Computed values

interstitial H atom in the vicinity of the a-HfO2/a-In2O3 interface (2.3 Å inside a-In2O3 from interface 1, coordinated by 1 O (q = +1) or 2 In (q = -1)) was studied in HISS (remark: one site in one model; shallow levels aren't counted; includes a wider rearrangement of the stack), where its only stable charge state within the gap of amorphous In2O3 equals 1 e.